First-principles data

The (001) surface of Au5Cu2 [C2/c] (10.9 Å film) was studied in r2SCAN meta-GGA (remark: doubtful: the cells may differ in a second way, such as a distortion that only some of them made, so their differences needn't come from the stated change), where its vacuum work function equals 4.97 eV.